| crystal | space group | case | method | difference between the direct and fundamental band gaps (G0W0 from r2SCAN) [eV] |
|---|---|---|---|---|
| chalcopyrite ZnSnP2 | I-42d, tetragonal | start: r²SCAN | G0W0@r2SCAN | 0.00 |